| formula | space group | functional | high-frequency dielectric constant ε$_{∞}$ | n | linear birefringence | reflectance R (hν < E$_{g}$) | electronic polarizability [Å³ per formula unit] |
|---|---|---|---|---|---|---|---|
| InTaO4 | C2/m | DFT-HSE06 | 3.71 | 1.93 | 0.076 | 0.100 | 9.68 |